Formula; Space group; System; Functional; Remark; Threshold defect concentration (10% decrease in lattice thermal conductivity κ_lat, 300 K) [cm⁻³]; Threshold defect concentration (50% decrease in lattice thermal conductivity κ_lat, 300 K) [cm⁻³]
4H-SiC; P63mc; interstitial P, 4H polytype, charge +3, no free-carrier scattering, averaged over directions; PBEsol (partly with r²SCAN force constants) + T-matrix and Boltzmann transport; "the same calculation in r2SCAN missed its lab check on dopants that give free carriers; the defect's scattering is probably a little low; from a small supercell, whose images affect the defect strongly; the force constants are rough"; 7.9e+18; 1.4e+20